DFT results

Formula & Symmetry & Case & Theory & Result \\
\hline
tetragonal ordered Si$_{0.25}$Ge$_{0.75}$O$_2$ & P$\bar{4}$ & (001) plane strained biaxially by +2.4% & MACE-MPA-0 (machine-learned potential) & energy relative to the unstrained cell 2.414 meV/atom; mean in-plane stress, positive in tension 0.978 GPa \\
orthorhombic BaSr$_3$Co$_2$Pd$_2$N$_2$ & Fmmm & (010) plane strained biaxially by -0.5% & PET-MAD-S 1.6 (machine-learned potential) & energy relative to the unstrained cell 0.728 meV/atom; mean in-plane stress, positive in tension -1.132 GPa \\
rhombohedral ordered Rb$_{0.8}$K$_{0.2}$H & R$\bar{3}$m & ε$_{biax}$ = -3% in the (0001) plane, all other strains zero & DFT (LDA) & energy relative to the unstrained cell 5.318 meV/atom; mean in-plane stress, positive in tension -1.246 GPa \\
A-type yttrium(III) oxide & P$\bar{3}$m1 & [1$\bar{1}$00] axis strained uniaxially by +1.5% & DFT (PBEsol) & energy relative to the unstrained cell 0.665 meV/atom; uniaxial stress, positive in tension 1.099 GPa \\
Cd2Hg2ZnSe5 & Cm & -0.75% biaxial strain in the (001) plane & DFT (PBEsol) & energy relative to the unstrained cell 0.583 meV/atom; mean in-plane stress, positive in tension -0.460 GPa \\
rhombohedral ordered Sn$_{0.125}$Si$_{0.875}$ & R3 & (0001) plane strained biaxially by +1.5% & MS2 & energy relative to the unstrained cell 4.639 meV/atom; mean in-plane stress, positive in tension 2.548 GPa \\
tetragonal Li$_2$CdSnS$_4$ & I$\bar{4}$2m & (001) plane strained biaxially by -3% & PBEsol+D3(BJ) & energy relative to the unstrained cell 7.028 meV/atom; mean in-plane stress, positive in tension -1.778 GPa \\
rhombohedral AlB$_4$N$_5$ & R3m & (0001) plane strained biaxially by -1% & GFN1-xTB (tight binding) & energy relative to the unstrained cell 3.129 meV/atom; mean in-plane stress, positive in tension -7.368 GPa \\